Computed values

[AFQMC] Si2N2O (space group Cc): cohesion energy = 6.166 eV per atom